Computed values

At the r2SCAN level, ScPd2Al4 in Pnma shows an ε″ (interband, 3 eV) of 14 and an ε″ (interband, 5 eV) of 7.3.